First-principles data

formula & case & functional & remark & thermochemical onset at 0 K [eV] \\
\hline
gas-phase reaction PH2(hmds) + e⁻ → PH2⁻ + hmds & hmds: bis(trimethylsilyl)amido & PBE0-D3(BJ)//ωB97X-D3(BJ) & not checked against measurements & 2.14 \\